Computed values

1. N-bonded H_i⁺ at the (21-30) 180° domain wall in w-AlN, IDB* model, kink interval 2½ cells, step mechanism: kink motion, charge: +1, wall area per defect: 82 Å²: r2SCAN+rVV10 shortest bond distance around H at the energetically preferred domain-wall site 1.02 Å, Bader atomic charge of H in the minimum-energy configuration at the domain wall 0.28 e, shortest bond length of H in the energetically favoured domain 1.01 Å, Bader charge of H in its preferred domain 0.24 e
2. a proton bound to O at the 180° domain wall on (21-30) in wurtzite ZnO, an IDB* with a kink every 2½ cells, whose step moves those kinks, charge +1, one defect per 89 Å² of wall: r2SCAN+rVV10 shortest bond distance around H at the energetically preferred domain-wall site 0.97 Å, Bader atomic charge of H in the minimum-energy configuration at the domain wall 0.55 e, shortest bond length of H in the energetically favoured domain 0.97 Å, Bader charge of H in its preferred domain 0.53 e